First-principles data

the RPA on formation and cohesion (on r2SCAN's orbitals) run on Mn3Al4Si2 (C2) (remark: from α-Mn) finished: formation energy E_f at the RPA level = -0.195 eV per atom
the RPA on formation and cohesion (on r2SCAN's orbitals) run on CaLaMgTaO6 (Pc) finished: formation energy E_f at the RPA level = -3.38 eV per atom
the RPA on formation and cohesion (on r2SCAN's orbitals) run on CaGa (Cmcm) finished: formation energy E_f at the RPA level = -0.46 eV per atom, E_coh (RPA) = 2.60 eV per atom
the RPA on formation and cohesion (on r2SCAN's orbitals) run on La2B4O9 (P-1) finished: formation energy E_f at the RPA level = -3.11 eV per atom
the RPA on formation and cohesion (on r2SCAN's orbitals) run on SbAsSe3 (P21/c) finished: formation energy E_f at the RPA level = -0.19 eV per atom, E_coh (RPA) = 2.73 eV per atom
the RPA on formation and cohesion (on r2SCAN's orbitals) run on In4AsS3 (I4/mmm) (remark: from grey As) finished: formation energy E_f at the RPA level = -0.47 eV per atom
the RPA on formation and cohesion (on r2SCAN's orbitals) run on ZrTaC2 (R-3m) (remark: from hcp Zr) finished: formation energy E_f at the RPA level = -0.93 eV per atom
the RPA on formation and cohesion (on r2SCAN's orbitals) run on ordered Hf0.5Ti0.5Ru (P4/mmm) (remark: from hcp Ti) finished: formation energy E_f at the RPA level = -0.779 eV per atom